Computed values

crystal & system & theory & remark & quadrupole coupling C_Q of ¹¹⁵In [MHz] \\
\hline
amorphous oxide with a metal composition of In:Ga:Zn = 3:1:2 & In atom (bonded to 6 O; 3.97 Å from the defect) at an O vacancy holding one H (charge +1; as H on metal; the missing O was bonded to 1 In and 3 Zn; nearest metals Zn at 2.0 Å, In at 2.1 Å, Zn at 2.4 Å, Zn at 2.5 Å and Zn at 3.4 Å) & LAK on r2SCAN geometries & such values missed their lab check, which had only other elements; a learned potential made the glass & -175 \\